Computed values

* BiBa2Cl (space group R-3m), gap: own, wavelength: 2000, thickness: 500: r2SCAN+rVV10 birefringence at 2000 nm 0.011